When an extra Co atom in amorphous GeS2 (charge +3, mean over cells' lowest sites) is calculated with r2SCAN meta-GGA (remark: this method missed its lab check; a learned potential made the glass; the guest binds to a flaw of the glass in some cells; charge or spin leaves the guest in some cells), the distance from Co to its nearest atom is 2.32 Å. When an additional cobalt atom in the amorphous ZrSiO4 matrix (charge 0, mean over cells' lowest sites) is calculated with r2SCAN meta-GGA (remark: this method missed its lab check; a learned potential made the glass; charge or spin leaves the guest in some cells), the distance from Co to its nearest atom is 1.89 Å. When an additional cobalt atom in the amorphous In2O3 matrix (charge -1, mean over cells' lowest sites) is calculated with r2SCAN meta-GGA (remark: this method missed its lab check; a learned potential made the glass; charge or spin leaves the guest in some cells), the distance from Co to its nearest atom is 1.88 Å. When Co on Si's site at the 30° Shockley partial in Si (space group Fd-3m) (Burgers vector 1/6⟨112⟩, line along ⟨110⟩, glide plane (111), core structure: glide set, with its core atoms paired along the line, one defect per 15.4 Å of line) is calculated with r2SCAN meta-GGA, the distance from Co to its nearest atom (at the core, charge -1) is 2.28 Å, the Löwdin charge of Co (at the core, charge -1) is 0.62 e, the Hirshfeld moment of Co (at the core, charge -1) is 1.51 μB, the distance of its best site from the core's centre (charge -1) is 1.8 Å and the excess Voronoi volume of its best site in the clean core (charge -1) is 8.3 %. When Co interstitial in hydrogenated amorphous silicon carbonitride (a-SiCN:H, 21 at.% H) (charge +3, mean over cells' lowest sites) is calculated with r2SCAN meta-GGA (remark: this method missed its lab check; the glass is a bond-switching model; the guest binds to a flaw of the glass in some cells), the distance from Co to its nearest atom is 1.86 Å.